Computed values

Q: What does r²SCAN give for monoclinic MnRu₃Ir₂ in P2/m?
A: The magnetic moment is 0.31 μB per atom.

Q: What does HISS give for tetragonal Cs₂NiBr₅ in I4mm?
A: The magnetic moment is 0.12 μB per atom.

Q: What does PBEsol+SOC give for hexagonal Eu in P6₃/mmc?
A: The magnetic moment is 7.46 μB per atom.

Task: estimate the r²SCAN result for a (001)-cut slab of Ti₅MoMn₆ (around 12 Å thick, {110} surface in the parent cubic setting) (remark: doubtful).
Answer: magnetic moment 0.53 μB per atom

Q: What does LDA give for cubic Mn₄RhAu₃Sb₄ in P4̄3m?
A: The magnetic moment is 1.49 μB per atom.

Q: What does r²SCAN give for the (1 0 0) surface plane of tetragonal NiFe in P4/nmm (3.7 Å thin film)?
A: The magnetic moment is 1.92 μB per atom.

Q: What does HSE06 give for the (1 1 0) surface plane of cubic Mn₂FeAs in F4̄3m (6.0 Å thin film)?
A: The magnetic moment is 2.50 μB per atom.

Task: estimate the PBEsol result for the (1 1 0) surface plane of tetragonal CoPt₈ in I4/mmm (11.7 Å thin film).
Answer: magnetic moment 0.43 μB per atom